amorphous SiO2 with 4.1 OH per nm², HfI4 adsorbed on a full inhibitor layer of trimethoxy(propyl)silane (bound by Si(nPr)(OMe)3 + H* → SiC5H13O2* + CH4O; 2.8 per nm²), 1.45 nm² cell by transition-state theory on HSE06-D3(BJ)//r²SCAN+rVV10 (remark: not checked against measurements; one patch of a glass that a learned potential made; the slab has a lower form; with estimated vibrations) → base-10 logarithm of the rate constant for desorption of the intact molecule in s⁻¹ at 150 °C 11.0, base-10 logarithm of the rate constant for desorption of the intact molecule in s⁻¹ at 250 °C 12.3